r²SCAN run on amorphous InGaZnO4 quenched at 3 K/ps, 14 O atoms (those within 4 Å of the defect) at an O vacancy holding one H (charge +1; as H on metal; the missing O was bonded to 3 Ga; nearest metals Ga at 1.6 Å, Ga at 2.1 Å, Ga at 2.7 Å, Ga at 2.8 Å and In at 3.3 Å) (remark: not checked against measurements; a learned potential made the glass; includes a lasting rearrangement of the glass; without the cell's charged background, about 0.2 eV higher per unit of positive charge) finished: average initial-state O 1s core-level binding energy shift relative to the same atoms in the defect-free structure = -0.07 eV
r²SCAN run on indium zinc oxide (amorphous, 2 In per 1 Zn), O atom (bonded to 3 Zn; to 1 In and 3 Zn without the defect; 1.92 Å from the defect) at interstitial H (charge -1; as a hydroxyl; nearest metals Zn at 2.2 Å, In at 2.6 Å, Zn at 2.9 Å, In at 3.1 Å and In at 3.1 Å) (remark: such values missed their lab check; a learned potential made the glass; the structure isn't a minimum in HSE06; it may ionize in a larger cell; metals trap two of the electrons, and in HSE06 such forms are almost never as stable as charge +1; includes a lasting rearrangement of the glass) finished: ¹⁷O NMR quadrupolar coupling parameter C_Q = 3.38 MHz, electric field gradient asymmetry parameter = 0.38
rev-vdW-DF2//r²SCAN+rVV10 run on Cu(110) surface carrying 2.8 adsorbed bromine atoms per nm², with no termination before adsorption, removal of one surface atom as CuBr2(g), cell area 0.72 nm² (remark: not checked against measurements; an upper bound) finished: lowest removal energy found among the sites, with any ligands supplied by the surface = 4.41 eV
PBEsol on HSE06 geometries run on gallium phosphide (GaP), Va_P, charge 0, spin 1/2, about Cs symmetry, nucleus: Ga with 3 P at 2.39 to 2.49 Å, 3.59 Å from the atom with the most spin (remark: this charge is never the stable one; rough, as it's sensitive to the k-mesh; the isotropic part lacks core polarization) finished: isotropic hyperfine parameter a(⁶⁹Ga) = 242 MHz, axial hyperfine coupling constant b of ⁶⁹Ga (with A∥ = a + 2b) = 10.9 MHz
rev-vdW-DF2//r²SCAN+rVV10 run on LaCl3 bulk (P63/m), etch reaction LaCl3(s) + CO(g) → LaCl3(CO)(g) (remark: only r2SCAN+rVV10 has a lab check's verdict) finished: energy of the overall reaction per atom removed = 2.69 eV
rev-vdW-DF2 run on elementary step SiClI3* + * → SiI3* + Cl* on NiSi2(111) with Si termination (remark: not checked against measurements) finished: energy change of the surface reaction, each species adsorbed on its own = -1.23 eV
CCSD(T)//ωB97X-D3(BJ) run on dissociative electron attachment to gas-phase TaO(NH2)3 yielding O⁻ and Ta(NH2)3 (remark: not checked against measurements) finished: reaction threshold energy from thermochemistry at 0 K = 6.99 eV
rev-vdW-DF2 run on reaction cyclo[CH(SiI3)CHCHCHCH]* → cyclo[CH(SiI2)CHCHCHCH]* + I* on Si-terminated hexagonal MoSi2(10-11) (remark: this method missed its lab check) finished: intrinsic activation energy of the surface step, from the adsorbed reactant = 0.56 eV, apparent activation energy relative to the gas-phase reactant = -1.07 eV
r²SCAN+rVV10 run on short-circuited metal-ferroelectric-metal capacitor of P4mm PbTiO3(001) with SrO-terminated SrRuO3(001) as the metal, 17 cation planes thick, ending in TiO2, cubic perovskite SrRuO3 strained to fit the film, abrupt single-domain model, with Al in place of all the outermost cations at its top interface, polarized toward the top interface, reached by spontaneous reversal from the opposite polarity (remark: not checked against measurements; carriers spilled into the film in r2SCAN+rVV10, so barriers and fields reflect a pinned band edge, not the interface) finished: out-of-plane zero-field polarization of the structure at the film center = 77.9 μC/cm2
HSE06-D3(BJ)//r²SCAN+rVV10 run on Cl-covered Si(001)-2×1, strained by −3.0% in its plane, reaction Ge (second layer) + Si (top layer) → Ge (top layer) + Si (second layer) (direct exchange between the top two layers; the two bonded atoms swap places directly, with no adatom or vacancy to help), 2.22 nm² cell (remark: not checked against measurements) finished: reaction energy = 0.33 eV
RPBE//r²SCAN+rVV10 run on Mo(110) surface carrying 4.8 adsorbed bromine atoms per nm², with no termination before adsorption, reaction Br(g) → Br(surface), cell area 0.84 nm² (remark: r2SCAN+rVV10 missed its lab check) finished: ΔEr averaged over coverage from 0 to this value = -3.43 eV
RPBE on rescaled r²SCAN geometries run on tantalum arsenide (TaAs) (I41md, tetragonal), free-standing (001) slab, 1.76 nm thick,, asymmetric slab of 12 atomic layers, Ta-terminated top surface finished: maximum atomic magnetic moment = 0.70 μ_B, min. on-site moment μ_min (negative if antiparallel to μ_max) = -0.01 μ_B, net total of the atom-resolved magnetic moments (12-atom cell) = 0.74 μ_B
HSE06-D3(BJ)//r²SCAN+rVV10 run on amorphous SiO2 film surface with an areal OH density of 4.1/nm², reaction O-H* + Al(iBu)3 → O-Al(iBu)2* + isobutane (Al(iBu)3 = triisobutylaluminium), supercell area of 1.45 nm² (remark: r2SCAN+rVV10 missed its lab check on barriers; one patch of a glass that a learned potential made; the adsorbed and transition states count from slightly different forms of the surface; the reference surface relaxed to a lower form; the slab has a lower form) finished: surface reaction barrier starting from the adsorbed state = 0.45 eV
r²SCAN run on B interstitial at the Σ5 (310)[001] symmetric tilt grain boundary in CsCl-type NiAl, preferred segregation site, areal solute density 1/0.78 nm⁻² finished: r_min(B–Ni) measured from the solute = 2.07 Å, r_min(B–Al) measured from the solute = 2.24 Å, Voronoi volume VV of solute B = 8.1 Å³
transition-state theory on rev-vdW-DF2//r²SCAN+rVV10 run on a-Si3N4 with 4.3 NH2/nm² and 4.3 NH/nm², reaction N-H* + HfI4 → N-HfI3* + HI, 1.16 nm² slab cell, gas phase at 10 Pa (remark: this method missed its lab check on sticking probabilities; includes a surface proton's move; its edge-sharing tetrahedra may be unusually reactive; one patch of a glass that a learned potential made; the slab has a lower form) finished: Arrhenius activation energy of the reaction from the adsorbed state at 250 °C = 0.92 eV, log10 of the first-order rate constant for reaction of the adsorbed species, in s⁻¹, at 250 °C = 2.9
ωB97M-V/SMD//B3LYP-D4 with no outer waters run on [MoOF3(HF)(H2O)] (solvent: water), distorted octahedral, S = 1/2 finished: Mo IAO atomic charge = 1.94 e, mean IAO partial charge on the F ligands = -0.58 e, HF ligand charge (IAO) = 0.04 e, net charge of the inner-sphere water molecule in the intrinsic atomic orbital basis = 0.24 e, oxo ligand charge (IAO) = -0.49 e, maximum hydrogen IAO charge = 0.516 e
DD-RSH-CAM + a hydrogenic model with r²SCAN's band mass run on gallium nitride (GaN), Au_i (remark: a lower state may be missing; spin-orbit coupling matters here, and is left out; less sure for a partly filled d or f shell; this method missed its lab check) finished: (+1/0) level relative to the valence band maximum = 3.61 eV, (+1/0) level's depth below the conduction band minimum = 0.03 eV
harmonic transition-state theory on rev-vdW-DF2 run on the reaction CH2C(O)CCO* + O* → CHC(O)CCO* + OH* on Ir(211) (remark: this method missed its lab check on barriers) finished: log10 of the forward rate constant in site⁻¹ s⁻¹ at 200 °C and unit coverages = -4.5, log10 of the forward rate constant in site⁻¹ s⁻¹ at 300 °C and unit coverages = -1.5, log10 of the forward rate constant in site⁻¹ s⁻¹ at 400 °C and unit coverages = 0.6, 300 °C reverse rate constant per site at unit coverages, log10(k/s⁻¹) = -0.9
r²SCAN run on alpha-alumina, Ca_Al, defect charge of -1 finished: O Bader charge averaged over 2 atoms located 4.2 Å from the center of the defect = -1.67 e
LAK on r²SCAN geometries run on amorphous phase of In-Ga-Zn-O with 2:1:2 cation stoichiometry, In atom (bonded to 4 O; to 5 O without the defect; 3.00 Å from the defect) at an O vacancy (charge +2; the missing O was bonded to 1 In, 1 Ga and 1 Zn; nearest metals Zn at 2.3 Å, Ga at 2.7 Å, In at 3.0 Å, In at 3.1 Å and Ga at 3.4 Å) (remark: such values missed their lab check, which had only other elements; a learned potential made the glass) finished: ¹¹⁵In NQCC (C_Q) = -311 MHz
HSE06-D3(BJ)//r²SCAN+rVV10 run on clean Si(001)-2×1, strained by +1.5% in its plane, reaction PH3(g) → PH2* + H* (dissociative adsorption) at the two atoms of one dimer (bare Si and bare Si), 2.44 nm² cell (remark: r2SCAN+rVV10 missed its lab check on barriers) finished: barrier height referenced to the adsorbed state = 0.75 eV, energy of the transition state above the separated reactants = -0.66 eV, backward reaction barrier = 1.79 eV
scalar-relativistic r²SCAN run on free pair of neutral sodium and lutetium atoms, Na → Lu (at rest), vs. E_lab, classical scattering on the repulsive part of V(r), lowest state found (remark: not checked against measurements) finished: Sn at 113 eV = 82.6 eV Å², Sn at 339 eV = 143 eV Å², Sn at 1131 eV = 246 eV Å², Sn at 3394 eV = 370 eV Å²
HSE06 on r²SCAN geometries run on amorphous In-Ga-Zn oxide (In:Ga:Zn = 10:1:1), O atom (bonded to 4 In; 2.80 Å from the defect) at an O vacancy holding two H (charge +2; as one H on metal and a hydroxyl; the missing O was bonded to 2 In, 1 Ga and 1 Zn; nearest metals In at 2.1 Å, Zn at 2.2 Å, In at 2.2 Å, Ga at 2.4 Å and Ga at 3.7 Å) (remark: such values missed their lab check; a learned potential made the glass) finished: ¹⁷O NMR quadrupolar coupling parameter C_Q = 2.90 MHz
ωB97X-D3(BJ) run on gaseous GeF(NH2)⁺, doublet, cation of: amidofluorogermanium finished: ZPE = 0.687 eV, harmonic wavenumber of the lowest-frequency vibration = 143 1/cm, highest harmonic frequency = 3526 1/cm
LDA on r²SCAN+rVV10 geometries run on a free-standing (111) film of 5 cation layers cut from non-polar orthorhombic (Pbcn) ZrO2, indexed on a 5.0 × 5.6 × 5.2 Å cell, with 4 H2O taken up on each face per 48 Å² cell (remark: not checked against measurements; the Pbcn crystal isn't quite a minimum) finished: E − E_ref (ref.: bulk monoclinic P21/c with isolated H2O at 0 K) = 4.1 meV per cation
rev-vdW-DF2//r²SCAN+rVV10 run on fluorine-passivated wurtzite ZnO(10-10) with 11.9 fluorine atoms per nm², ligand transfer F* + Al(CH3)3 → CH3* + AlF(CH3)2, which hands CH3 to a top Zn atom (originally bonded to 4 F and 1 O; already with 1 CH3 in place of as many F; already 4.5 Å from its original site), cell area 1.34 nm² (remark: r2SCAN+rVV10 missed its lab check on barriers; a higher saddle may lie on the way; a lower path may exist; the barrier may be largely the molecule's release from another site; the surface is metastable, as it has a lower form) finished: E(TS) − E(adsorbed state) = 0.88 eV, ΔETS (relative to the separated reactants) = -0.82 eV, reverse reaction barrier with an intermediate as the initial state = 0.28 eV, largest cumulative energy rise from any state to a later one on the reaction and desorption pathway = 1.24 eV
B2GP-PLYP-D3(BJ)//ωB97X-D3(BJ) run on gas-phase dissociation tBuNH2 → CH3C(CH2)(CH3)NH2 + H, parent molecule: tert-butylamine (remark: not checked against measurements) finished: dissociation energy at 0 K = 4.23 eV
ωB97M-V/C-PCM//B3LYP-D4 run on the aqueous cleavage of the Si-O bond of Si(OSiH3)(OH)F-OSiH3 (a cluster model of SiO2) by H3PO4, 3 further explicit waters, etchant at 1 mol/L, associative path (remark: this method missed its lab check; in ωB97M-V/SMD it lies below a neighboring minimum, so is no barrier from that side) finished: activation free energy from the separated reactants to the first transition state (Si–O bond formation) at 25 °C = 33.0 kJ mol⁻¹
rev-vdW-DF2 run on reaction tmm* + O* → CH2C(CH)CH2* + OH* on Ru(10-11), tmm: trimethylenemethane (remark: this method missed its lab check) finished: activation energy relative to the separately adsorbed reactants = 1.45 eV
rev-vdW-DF2 run on Si substituting for one Rh atom at a depth of 2.2 Å in Rh(111) finished: Δz of Si from the topmost clean-surface atoms (positive outward) = -2.12 Å, distance of Si from the ideal lattice position = 0.03 Å, minimum Si–Rh interatomic distance = 2.57 Å, net charge on silicon (Bader partitioning) = 0.81 e, maximum relaxation distance of any host atom = 0.06 Å
r²SCAN+rVV10//rev-vdW-DF2 run on reaction Ni(Cp)* → Ni(cyclo[CCHCHCHCH])* + H* on Ni/Si-terminated NiSi(111) (remark: this method puts whole depositions too far uphill) finished: energy change of the surface reaction, each species adsorbed on its own = -0.31 eV
r²SCAN run on O_i defect in amorphous In-Zn oxide, cation ratio In:Zn = 1:5, at a site where it rests at charge 0 as a peroxide ion, with O bonded to Zn at 1.99 Å, In at 2.21 Å, and O bonded to Zn at 2.03 Å, In at 2.20 Å, In at 2.47 Å (remark: a learned potential made the glass; not checked against measurements, and a related check on crystals missed; one site in one model) finished: (0/-2) level relative to the valence band maximum = 0.45 eV